DFT results

At the HSE12s level, the (001) face of monoclinic Sn2GeSi (P2_1/m) (14.0 Å film, hydrogen-capped) shows a calculated energy gap of 0.97 eV. According to r2SCAN meta-GGA, N at the O position (N_O) (2-fold site) in hexagonal LiKSO4 (P6_3) (1 in 24) has a lattice parameter a of 5.113 Å, a lattice parameter c of 8.764 Å, an average distance from the dopant site to its nearest neighbor of 1.541 Å and a relative change in volume per atom of 0.738 %. According to PET-MAD-S 1.6 (machine-learned potential), orthorhombic K2RbCl3 (Immm) has an isotropic shear modulus μ (Hill approximation) of 10.85 GPa, a Young's modulus (Voigt–Reuss–Hill average) of 26.98 GPa and a Voigt-Reuss-Hill Poisson ratio ν_VRH of 0.244. At the r2SCAN meta-GGA level, the (001) face of monoclinic CrMo4V8 (C2/m) (9.1 Å film) shows an average nearest-neighbor distance of 2.448 Å, a height difference between the highest and lowest nuclei in the film of 8.118 Å and a shortest interatomic distance d_min of 2.305 Å.